Crystal & Symmetry & Case & Functional & Remark & Result \\
\hline
SnMoS$_2$Te$_2$ & P-6m2, No. 187 & - & BEEF-vdW & - & cell volume per atom 25.6 Å³/atom \\
scheelite SrWO4 & I41/a & +3% uniaxial strain along [110], other dimensions held & AK13 & doubtful & hole eff. mass (directional harmonic avg.) 3.379 m₀ \\
Rh$_4$NiCu$_5$ & P3m1, No. 156 & +0.5% biaxial strain in the (0001) plane & HISS & - & net magnetization 0.49 μB/atom \\
ScNi$_2$Al$_5$ & Immm, No. 71 & - & MACE-MPA-0 (machine-learned potential) & - & formation energy from the elements -0.48 eV atom⁻¹ \\